{"compound": "a-InZnO (In:Zn = 1:2)", "system": "O atom (bonded to 1 In and 3 Zn; 3.77 Å from the defect) at an O vacancy (charge 0; the missing O was bonded to 1 In and 3 Zn; nearest metals In at 1.9 Å, Zn at 2.0 Å, Zn at 2.5 Å, Zn at 2.6 Å and Zn at 3.3 Å)", "method": "LAK on r2SCAN geometries", "remark": "such values missed their lab check; a learned potential made the glass; the structure isn't a minimum in HSE06; includes a lasting rearrangement of the glass", "¹⁷O quadrupolar coupling constant C_Q [MHz]": 2.19}
{"compound": "low-density non-crystalline InGaZnO4 (mass density 5.53 g/cm³)", "system": "O atom (bonded to 1 In, 1 Ga and 2 Zn; 3.26 Å from the defect) at an O vacancy holding one H (charge +1; as H on metal; the missing O was bonded to 1 In and 2 Zn; nearest metals Zn at 1.5 Å, Zn at 1.6 Å, In at 2.5 Å, Ga at 2.9 Å and Zn at 3.4 Å)", "method": "LAK on r2SCAN geometries", "remark": "such values missed their lab check; a learned potential made the glass", "¹⁷O quadrupolar coupling constant C_Q [MHz]": -3.08}
{"compound": "a-InGaO (In:Ga = 3:1)", "system": "O atom (neighbours In at 2.00 Å (which has 5 O), In at 2.03 Å (5 O), In at 2.24 Å (6 O), In at 2.62 Å (6 O); 2.72 Å from the defect) at an O vacancy holding one H (charge +1; as H on metal; the missing O was bonded to 3 In; nearest metals In at 2.0 Å, In at 2.1 Å, In at 2.2 Å, In at 3.7 Å and In at 3.7 Å)", "method": "LAK on r2SCAN geometries", "remark": "such values missed their lab check; a learned potential made the glass", "¹⁷O quadrupolar coupling constant C_Q [MHz]": 3.84, "quadrupolar asymmetry parameter ηQ": 0.17}
{"compound": "amorphous Ga2O3", "system": "O atom (bonded to 3 Ga at 1.87 to 1.95 Å) (the 2nd highest in coupling of 3 such), defect-free, quenched sample 1", "method": "HSE06 on r2SCAN geometries", "remark": "such values missed their lab check; a learned potential made the glass", "¹⁷O quadrupolar coupling constant C_Q [MHz]": 6.41}
{"compound": "amorphous mixed oxide of indium, gallium and zinc in the atomic proportions 1:1:4", "system": "O atom (bonded to 1 In and 3 Zn at 1.96 to 2.24 Å), defect-free, quenched sample 3", "method": "r2SCAN with semicore states", "remark": "such values missed their lab check; a learned potential made the glass", "¹⁷O quadrupolar coupling constant C_Q [MHz]": -2.15}
{"compound": "amorphous mixed oxide of indium, gallium and zinc in the atomic proportions 2:3:1", "system": "O atom (bonded to 1 In and 2 Ga; 2.57 Å from the defect) at interstitial H (charge -1; as a hydroxyl; nearest metals Ga at 2.5 Å, Ga at 2.7 Å, In at 2.8 Å, In at 3.0 Å and Ga at 3.2 Å)", "method": "HSE06 on r2SCAN geometries", "remark": "such values missed their lab check; a learned potential made the glass; it may ionize in a larger cell; metals trap two of the electrons, and in HSE06 such forms are almost never as stable as charge +1; the sign means little, as η is near 1", "¹⁷O quadrupolar coupling constant C_Q [MHz]": 5.38}
{"compound": "amorphous In-Ga-Zn oxide (In:Ga:Zn = 2:2:1)", "system": "O atom (bonded to 1 In, 1 Ga and 1 Zn at 1.80 to 2.05 Å), defect-free, quenched sample 3", "method": "r²SCAN", "remark": "such values missed their lab check; a learned potential made the glass", "¹⁷O quadrupolar coupling constant C_Q [MHz]": 5.41, "quadrupolar asymmetry parameter ηQ": 0.32}
{"compound": "am-In2O3", "system": "O atom (bonded to 3 In; 2.25 Å from the defect) at interstitial H (charge -1; as a hydroxyl; nearest metals In at 2.7 Å, In at 2.8 Å, In at 2.9 Å, In at 3.0 Å and In at 3.1 Å)", "method": "r²SCAN", "remark": "such values missed their lab check; a learned potential made the glass; it may ionize in a larger cell; metals trap two of the electrons, and in HSE06 such forms are almost never as stable as charge +1", "¹⁷O quadrupolar coupling constant C_Q [MHz]": -4.76, "quadrupolar asymmetry parameter ηQ": 0.70}
{"compound": "a-InZnO (In:Zn = 1:1)", "system": "O atom (bonded to 4 In; 3.70 Å from the defect) at an O vacancy (charge 0; the missing O was bonded to 3 In and 1 Zn; nearest metals Zn at 1.9 Å, In at 2.1 Å, In at 2.2 Å, In at 2.7 Å and Zn at 3.3 Å)", "method": "r²SCAN", "remark": "such values missed their lab check; a learned potential made the glass; the structure isn't a minimum in HSE06; it may ionize in a larger cell", "¹⁷O quadrupolar coupling constant C_Q [MHz]": 6.14, "quadrupolar asymmetry parameter ηQ": 0.45}
{"compound": "a-InGaO (In:Ga = 2:1)", "system": "O atom (bonded to 2 In and 1 Ga; 3.06 Å from the defect) at an O vacancy holding one H (charge +1; as H on metal; the missing O was bonded to 2 In and 1 Ga; nearest metals In at 1.9 Å, In at 2.1 Å, Ga at 2.6 Å, Ga at 3.1 Å and Ga at 3.3 Å)", "method": "r²SCAN", "remark": "such values missed their lab check; a learned potential made the glass", "¹⁷O quadrupolar coupling constant C_Q [MHz]": 6.15, "quadrupolar asymmetry parameter ηQ": 0.30}
{"compound": "amorphous In-Ga-Zn oxide (In:Ga:Zn = 2:1:3)", "system": "O atom (bonded to 3 In and 2 Zn; 2.66 Å from the defect) at interstitial H (charge -1; as H on metal; nearest metals In at 1.8 Å, In at 2.5 Å, In at 2.9 Å, In at 3.2 Å and Zn at 3.3 Å)", "method": "HSE06 on r2SCAN geometries", "remark": "such values missed their lab check; a learned potential made the glass; usually not the lowest form at this charge", "¹⁷O quadrupolar coupling constant C_Q [MHz]": 1.42}
{"compound": "amorphous mixed oxide of indium, gallium and zinc in the atomic proportions 1:3:6", "system": "O atom (bonded to 2 Ga and 1 Zn; to 2 Ga and 2 Zn without the defect; 3.36 Å from the defect) at an O vacancy (charge +2; the missing O was bonded to 1 In and 3 Zn; nearest metals Zn at 2.2 Å, In at 2.4 Å, Zn at 2.8 Å, Ga at 3.0 Å and Zn at 3.0 Å)", "method": "LAK on r2SCAN geometries", "remark": "such values missed their lab check; a learned potential made the glass", "¹⁷O quadrupolar coupling constant C_Q [MHz]": 4.26}
{"compound": "a-GaZnO (Ga:Zn = 1:2)", "system": "O atom (bonded to 1 Ga and 3 Zn; 3.14 Å from the defect) at an O vacancy (charge 0; the missing O was bonded to 2 Ga and 2 Zn; nearest metals Ga at 1.6 Å, Ga at 1.7 Å, Zn at 2.6 Å, Zn at 2.8 Å and Zn at 3.3 Å)", "method": "LAK on r2SCAN geometries", "remark": "such values missed their lab check; a learned potential made the glass; includes a lasting rearrangement of the glass", "¹⁷O quadrupolar coupling constant C_Q [MHz]": 2.84}
{"compound": "amorphous In-Ga-Zn oxide (In:Ga:Zn = 4:2:3)", "system": "O atom (bonded to 2 In and 2 Zn at 1.93 to 2.38 Å), defect-free, quenched sample 1", "method": "LAK on r2SCAN geometries", "remark": "such values missed their lab check; a learned potential made the glass", "¹⁷O quadrupolar coupling constant C_Q [MHz]": 2.09}
{"compound": "a-GaZnO (Ga:Zn = 2:1)", "system": "O atom (bonded to 2 Ga and 1 Zn at 1.81 to 1.93 Å), defect-free, quenched sample 2", "method": "HSE06 on r2SCAN geometries", "remark": "such values missed their lab check; a learned potential made the glass", "¹⁷O quadrupolar coupling constant C_Q [MHz]": 6.07}
{"compound": "amorphous mixed oxide of indium, gallium and zinc in the atomic proportions 3:1:2", "system": "O atom (bonded to 3 In and 1 Zn at 2.00 to 2.38 Å), defect-free, quenched sample 3", "method": "r²SCAN", "remark": "such values missed their lab check; a learned potential made the glass", "¹⁷O quadrupolar coupling constant C_Q [MHz]": -2.72, "quadrupolar asymmetry parameter ηQ": 0.56}
{"compound": "amorphous In-Ga-Zn oxide (In:Ga:Zn = 1:1:2)", "system": "O atom (bonded to 2 Ga and 1 Zn at 1.81 to 2.02 Å), defect-free, quenched sample 2", "method": "r²SCAN", "remark": "such values missed their lab check; a learned potential made the glass", "¹⁷O quadrupolar coupling constant C_Q [MHz]": 5.18, "quadrupolar asymmetry parameter ηQ": 0.61}
{"compound": "amorphous In-Ga-Zn oxide (In:Ga:Zn = 3:2:1)", "system": "O atom (neighbours Ga at 1.89 Å (which has 4 O), In at 2.10 Å (5 O), In at 2.13 Å (4 O); 2.52 Å from the defect) at interstitial H (charge -1; as H on metal; nearest metals Zn at 1.8 Å, In at 1.9 Å, Ga at 2.9 Å, Zn at 3.1 Å and In at 3.1 Å)", "method": "LAK on r2SCAN geometries", "remark": "such values missed their lab check; a learned potential made the glass; usually not the lowest form at this charge", "¹⁷O quadrupolar coupling constant C_Q [MHz]": 5.60, "quadrupolar asymmetry parameter ηQ": 0.28}
{"compound": "a-InZnO (In:Zn = 1:5)", "system": "O atom (bonded to 1 In and 3 Zn; 2.80 Å from the defect) at an O vacancy holding one H (charge +1; as H on metal; the missing O was bonded to 4 Zn; nearest metals Zn at 1.8 Å, Zn at 1.8 Å, Zn at 2.4 Å, Zn at 2.9 Å and Zn at 3.1 Å)", "method": "LAK on r2SCAN geometries", "remark": "such values missed their lab check; a learned potential made the glass; the sign means little, as η is near 1", "¹⁷O quadrupolar coupling constant C_Q [MHz]": 1.05}
{"compound": "amorphous mixed oxide of indium, gallium and zinc in the atomic proportions 3:1:1", "system": "O atom (bonded to 4 In; 3.05 Å from the defect) at an O vacancy holding one H (charge +1; as H on metal; the missing O was bonded to 2 In and 1 Ga; nearest metals Ga at 1.6 Å, In at 2.2 Å, In at 2.6 Å, In at 3.2 Å and In at 3.6 Å)", "method": "LAK on r2SCAN geometries", "remark": "such values missed their lab check; a learned potential made the glass", "¹⁷O quadrupolar coupling constant C_Q [MHz]": 2.08}
{"compound": "a-InZnO (In:Zn = 2:1)", "system": "O atom (bonded to 3 In and 1 Zn at 2.07 to 2.33 Å), defect-free, quenched sample 2", "method": "LAK on r2SCAN geometries", "remark": "such values missed their lab check; a learned potential made the glass", "¹⁷O quadrupolar coupling constant C_Q [MHz]": -2.41}
{"compound": "amorphous In-Zn oxide (In:Zn = 1:3)", "system": "O atom (bonded to 2 In and 2 Zn at 1.95 to 2.22 Å), defect-free, quenched sample 4", "method": "LAK on r2SCAN geometries", "remark": "such values missed their lab check; a learned potential made the glass; the sign means little, as η is near 1", "¹⁷O quadrupolar coupling constant C_Q [MHz]": -1.72}
{"compound": "amorphous In-Ga-Zn oxide (In:Ga:Zn = 5:1:3)", "system": "O atom (bonded to 3 In and 1 Zn; 3.42 Å from the defect) at interstitial H (charge -1; as a hydroxyl; nearest metals Zn at 2.4 Å, Zn at 2.4 Å, In at 2.7 Å, In at 2.7 Å and Ga at 2.7 Å)", "method": "HSE06 on r2SCAN geometries", "remark": "such values missed their lab check; a learned potential made the glass; it may ionize in a larger cell; metals trap two of the electrons, and in HSE06 such forms are almost never as stable as charge +1; the sign means little, as η is near 1", "¹⁷O quadrupolar coupling constant C_Q [MHz]": 1.84}
{"compound": "a-GaZnO (Ga:Zn = 1:1)", "system": "O atom (bonded to 2 Ga at 1.80 to 1.81 Å), defect-free, quenched sample 1", "method": "LAK on r2SCAN geometries", "remark": "such values missed their lab check; a learned potential made the glass; the sign means little, as η is near 1", "¹⁷O quadrupolar coupling constant C_Q [MHz]": 3.94}
{"compound": "amorphous mixed oxide of indium, gallium and zinc in the atomic proportions 4:1:1", "system": "O atom (bonded to 3 In and 1 Ga at 1.85 to 2.35 Å), defect-free, quenched sample 3", "method": "HSE06 on r2SCAN geometries", "remark": "such values missed their lab check; a learned potential made the glass", "¹⁷O quadrupolar coupling constant C_Q [MHz]": 3.85}
{"compound": "amorphous mixed oxide of indium, gallium and zinc in the atomic proportions 1:3:2", "system": "O atom (bonded to 2 Ga and 1 Zn at 1.87 to 2.01 Å), defect-free, quenched sample 2", "method": "r²SCAN", "remark": "such values missed their lab check; a learned potential made the glass", "¹⁷O quadrupolar coupling constant C_Q [MHz]": 5.60, "quadrupolar asymmetry parameter ηQ": 0.69}
{"compound": "amorphous mixed oxide of indium, gallium and zinc in the atomic proportions 2:1:2", "system": "O atom (bonded to 2 In and 2 Zn; 3.27 Å from the defect) at interstitial H (charge -1; as a hydroxyl; nearest metals Zn at 2.4 Å, In at 2.5 Å, Zn at 2.7 Å, Zn at 2.7 Å and In at 2.9 Å)", "method": "LAK on r2SCAN geometries", "remark": "such values missed their lab check; a learned potential made the glass; metals trap two of the electrons, and in HSE06 such forms are almost never as stable as charge +1; includes a lasting rearrangement of the glass", "¹⁷O quadrupolar coupling constant C_Q [MHz]": 1.37}
{"compound": "a-InZnO (In:Zn = 5:1)", "system": "O atom (bonded to 4 In at 2.08 to 2.27 Å), defect-free, quenched sample 2", "method": "r²SCAN", "remark": "such values missed their lab check; a learned potential made the glass", "¹⁷O quadrupolar coupling constant C_Q [MHz]": 2.41, "quadrupolar asymmetry parameter ηQ": 0.24}
{"compound": "amorphous In-Ga oxide (In:Ga = 1:1)", "system": "O atom (bonded to 3 In and 1 Ga; 3.05 Å from the defect) at an O vacancy holding one H (charge +1; as H on metal; the missing O was bonded to 4 In; nearest metals In at 2.2 Å, In at 2.3 Å, In at 2.4 Å, In at 2.5 Å and In at 3.7 Å)", "method": "r²SCAN", "remark": "such values missed their lab check; a learned potential made the glass", "¹⁷O quadrupolar coupling constant C_Q [MHz]": 1.92, "quadrupolar asymmetry parameter ηQ": 0.22}
{"compound": "amorphous mixed oxide of indium, gallium and zinc in the atomic proportions 10:1:1", "system": "O atom (neighbours Ga at 1.86 Å (which has 4 O), In at 2.05 Å (5 O), In at 2.28 Å (6 O), In at 2.57 Å (6 O); 2.08 Å from the defect) at an O vacancy (charge +2; the missing O was bonded to 2 In and 1 Ga; nearest metals In at 2.0 Å, In at 2.2 Å, Ga at 2.3 Å, In at 3.6 Å and Zn at 3.8 Å)", "method": "HSE06 on r2SCAN geometries", "remark": "such values missed their lab check; a learned potential made the glass; includes a lasting rearrangement of the glass", "¹⁷O quadrupolar coupling constant C_Q [MHz]": 4.64, "quadrupolar asymmetry parameter ηQ": 0.44}
{"compound": "amorphous mixed oxide of indium, gallium and zinc in the atomic proportions 1:2:1", "system": "O atom (bonded to 1 Ga and 2 Zn; 2.47 Å from the defect) at an O vacancy holding two H (charge +2; as one H on metal and a hydroxyl; the missing O was bonded to 1 In, 2 Ga and 1 Zn; nearest metals Ga at 1.7 Å, Ga at 2.2 Å, In at 2.4 Å, Zn at 2.5 Å and Zn at 3.6 Å)", "method": "r²SCAN", "remark": "such values missed their lab check; a learned potential made the glass", "¹⁷O quadrupolar coupling constant C_Q [MHz]": 4.17, "quadrupolar asymmetry parameter ηQ": 0.12}